Computed values

aqueous-phase [Cr(C3H4N2)2(H2O)4]3+, octahedral, quartet, ligand bound by 2 ring N, protonated at ring N ×2; ligand, in any protonation state: pyrazole by ωB97M-V/SMD//B3LYP-D4 with no outer waters => IAO partial charge of Cr 1.53 e, mean intrinsic atomic orbital charge per pyrazole ligand 0.30 e, IAO group charge averaged over the water ligands 0.22 e, IAO charge on the most positive H 0.457 e, spin population ρ_s(Cr) 2.96
[Cr(C5H7O2)(OH)(H2O)3]+ in water, octahedral, quartet, ligand bound by 2 carbonyl O; ligand, in any protonation state: acetylacetonate by ωB97M-V/SMD//B3LYP-D4 with no outer waters => IAO partial charge of Cr 1.51 e, intrinsic atomic orbital charge on the acetylacetonate ligand -0.41 e, IAO group charge averaged over the water ligands 0.16 e, OH ligand charge (IAO) -0.57 e, IAO charge on the most positive H 0.442 e, spin population ρ_s(Cr) 2.91